| crystal | symmetry | system | method | remark | result |
|---|---|---|---|---|---|
| one Ag atom on free-standing pristine monolayer 1T-HfS2 | - | - | HSE06+rVV10 on r²SCAN+rVV10 geometries | the same calculation in r2SCAN+rVV10 missed its lab check | binding energy (at its deepest site, against the free atom, positive if bound) 1.33 eV |
| lone aluminum (Al) atom on free-standing monolayer h-BN with an isolated B vacancy, lattice stretched 4% in both in-plane directions | - | - | HSE06+rVV10 on r²SCAN+rVV10 geometries | the same calculation in r2SCAN+rVV10 missed its lab check | binding energy (at its deepest site, against the free atom, positive if bound) 12.17 eV; energy relative to an adatom on the pristine sheet (at its deepest site) -11.78 eV |
| one Pt atom adsorbed on 6% biaxially tensile-strained free-standing pristine graphene | - | - | r²SCAN+rVV10 | this method missed its lab check | binding energy (at its deepest site, against the free atom, positive if bound) 2.28 eV; energy relative to the free atom (at the transition state for passing through) 2.38 eV; energy relative to bulk Pt (at its deepest site) 3.83 eV; energy relative to bulk Pt (at the transition state for passing through) 8.49 eV |
| one Ta atom on a free-standing 1H-WS2 sheet with a WS3 vacancy complex cut from the top side, three S neighbours of the missing W being absent | - | - | HSE06+rVV10 on r²SCAN+rVV10 geometries | the same calculation in r2SCAN+rVV10 missed its lab check | binding energy (at its deepest site, against the free atom, positive if bound) 10.34 eV; energy relative to the free atom (at the transition state for passing through) -9.35 eV; energy relative to an adatom on the pristine sheet (at its deepest site) -8.17 eV; energy relative to an adatom on the pristine sheet (at the transition state for passing through) -7.19 eV |
| Ta/1H-WSe2 free-standing monolayer with a four-Se vacancy cluster made of two adjacent empty columns (one Ta atom) | - | - | RPBE on r²SCAN+rVV10 geometries | the same calculation in r2SCAN+rVV10 missed its lab check | binding energy (at its deepest site, against the free atom, positive if bound) 6.04 eV; energy relative to the free atom (at the transition state for passing through) -4.66 eV; energy relative to an adatom on the pristine sheet (at its deepest site) -4.85 eV; energy relative to an adatom on the pristine sheet (at the transition state for passing through) -3.47 eV |
| single Se atom on freestanding 1L h-BN with one V_N defect | - | the relaxed defect's two sides differ, and one is called the upper | rev-vdW-DF2 on r²SCAN+rVV10 geometries | barely checked against measurements | binding energy (at its deepest site, against the free atom, positive if bound) 4.80 eV; energy relative to an adatom on the pristine sheet (at its deepest site) -4.13 eV |
| one Ru atom on free-standing monolayer GaS with one S vacancy in the upper face | - | - | r²SCAN+rVV10 | this method missed its lab check | binding energy (at its deepest site, against the free atom, positive if bound) 6.90 eV; energy relative to bulk Ru (at its deepest site) -0.23 eV; energy relative to an adatom on the pristine sheet (at its deepest site) -5.41 eV |
| single In adatom on a free-standing pristine 1T-HfSe2 monolayer | - | - | RPBE on r²SCAN+rVV10 geometries | the same calculation in r2SCAN+rVV10 missed its lab check | binding energy (at its deepest site, against the free atom, positive if bound) 1.70 eV |
| single Sb adatom on a free-standing pristine 1T-HfS2 monolayer | - | - | HSE06+rVV10 on r²SCAN+rVV10 geometries | the same calculation in r2SCAN+rVV10 missed its lab check; may not be converged | binding energy (at its deepest site, against the free atom, positive if bound) 0.59 eV; energy relative to the free atom (at the transition state for passing through) 3.15 eV |
| one antimony atom on free-standing monolayer 1H-MoSe2 with one molybdenum vacancy | - | - | r²SCAN+rVV10 | this method missed its lab check | binding energy (at its deepest site, against the free atom, positive if bound) 4.11 eV; energy relative to bulk Sb (at its deepest site) -1.32 eV; energy relative to an adatom on the pristine sheet (at its deepest site) -3.82 eV |
| Ni adatom on porous free-standing graphene lacking one six-atom ring, with 6 in-plane N atoms taking the place of the rim atoms | - | - | RPBE on r²SCAN+rVV10 geometries | the same calculation in r2SCAN+rVV10 missed its lab check | binding energy (at its deepest site, against the free atom, positive if bound) 3.80 eV; energy relative to an adatom on the pristine sheet (at its deepest site) -3.04 eV |
| Cu | Fm-3m, #225 | Al_Cu-H_i pair, separated by 3.14 Å, 3 host atoms adjacent to both, 6 Cu around H, 108-site supercell | PBEsol on rescaled r²SCAN geometries | not checked against measurements | binding energy (positive if they attract) -0.012 eV |
| one Re atom on free-standing monolayer 1H-MoS2 with two neighbouring S vacancies in the upper face | - | - | RPBE on r²SCAN+rVV10 geometries | the same calculation in r2SCAN+rVV10 missed its lab check; a second code binds it more weakly; a lower state that displaces an atom of the sheet isn't counted | binding energy (at its deepest site, against the free atom, positive if bound) 4.15 eV |
| one Mg atom on suspended single-layer h-BN with a 21.8° tilt GB made of 5-7 rings, B-B bonded | - | - | rev-vdW-DF2 on r²SCAN+rVV10 geometries | the same calculation in r2SCAN+rVV10 missed its lab check | binding energy (at its deepest site, against the free atom, positive if bound) 0.24 eV; energy relative to the free atom (at the transition state for passing through) 4.59 eV; energy relative to an adatom on the pristine sheet (at its deepest site) -0.09 eV; energy relative to an adatom on the pristine sheet (at the transition state for passing through) 4.74 eV |
| one Ti atom on a free-standing 1H-MoS2 sheet with a MoS3 vacancy complex cut from the top side, three S neighbours of the missing Mo being absent | - | - | r²SCAN+rVV10 | this method missed its lab check | binding energy (at its deepest site, against the free atom, positive if bound) 7.03 eV; energy relative to bulk Ti (at its deepest site) -2.15 eV; energy relative to an adatom on the pristine sheet (at its deepest site) -4.59 eV |
| Nb (single atom) / free-standing 1L h-BN with tetravacancy (1 N + 3 adjacent atoms missing) | - | - | HSE06+rVV10 on r²SCAN+rVV10 geometries | the same calculation in r2SCAN+rVV10 missed its lab check | binding energy (at its deepest site, against the free atom, positive if bound) 12.79 eV; energy relative to an adatom on the pristine sheet (at its deepest site) -11.87 eV |